harmonic transition-state theory on rev-vdW-DF2 run on CH3CH(a) → CH3(a) + CH(a) at the Si-terminated Mo5Si3(110) surface (remark: this method missed its lab check on barriers) finished: lg(k_fwd/s⁻¹) at 200 °C = -3.6, lg(k_fwd/s⁻¹) at 300 °C = -0.7, lg(k_fwd/s⁻¹) at 400 °C = 1.4, log10 of the site-normalized backward rate constant in s⁻¹ at unit coverages, 300 °C = -2.5
RPBE on r²SCAN geometries run on bare Cu(111), one impact of a neutral 25 eV Ar atom, incident along the normal, aimed at a point 0.1 Å from the highest Cu atom, on a line that passes 0.10 Å from Cu at the top and 1.36 Å from Cu 2.1 Å below the top, slab at 0 K, at the moment of the greatest force on the projectile (remark: not checked against measurements; one trajectory, not a mean) finished: potential energy with respect to the substrate at rest and the projectile at infinite separation = 16.99 eV
ωB97M-V without VV10//ωB97X-D3(BJ) run on gaseous CrOF3, name: trifluorooxochromium (remark: not checked against measurements) finished: rotationally averaged electronic polarisability in the static limit = 5.42 Å3
DD-r²SCAN + one-dimensional multiphonon theory with HSE06 coupling run on diamond-cubic Ge, substitutional platinum dopant (PtGe), net spin 1 μB at charge -1 and 0 μB at charge -2 (remark: the spin is unsure; the carrier changes its orbital on the way; such values missed their lab check badly, and real capture can be far faster) finished: electron-capture cross section of the -1 charge state at 300 K, direct multiphonon process = 3.8e-17 cm²
HSE06 run on alpha-Al2O3, arsenic replacing aluminum (AsAl), charge +1, spin 1/2, about C3 symmetry, nucleus: Al with 6 O at 1.85 to 1.97 Å, 3.54 Å from the atom with the most spin, mean of 3 alike (remark: this charge is never the stable one; the isotropic part lacks core polarization) finished: aluminum-27 A-tensor principal value closest to zero = 2.22 MHz, principal ²⁷Al hyperfine coupling of second-largest magnitude = 2.51 MHz, aluminum-27 A-tensor principal value with the largest magnitude = 4.19 MHz
LAK on r²SCAN geometries run on amorphous phase of InGaZnO4 (3 K/ps quench), O atom (bonded to 2 In and 1 Zn; 3.36 Å from the defect) at an O vacancy holding one H (charge +1; as H on metal; the missing O was bonded to 1 In, 1 Ga and 2 Zn; nearest metals Zn at 1.8 Å, In at 2.2 Å, Zn at 2.3 Å, Zn at 3.0 Å and Ga at 3.1 Å) (remark: such values missed their lab check; a learned potential made the glass) finished: C_Q(¹⁷O) = 3.99 MHz
B2GP-PLYP-D3(BJ)//ωB97X-D3(BJ) run on gas-phase ion-pair formation e⁻ + n-C4F9 → CF3CF2CF2CF⁺ (rearranged) + F⁻ + e⁻, parent molecule: nonafluorobutyl radical (remark: not checked against measurements) finished: thermochemical onset at 0 K = 10.81 eV
B2GP-PLYP-D3(BJ)//ωB97X-D3(BJ) run on gaseous [AlH3]2, name: aluminium trihydride dimer (remark: not checked against measurements) finished: electron affinity (adiabatic, anion rearranged) = 0.35 eV, vertical detachment energy of the rearranged anion = 2.25 eV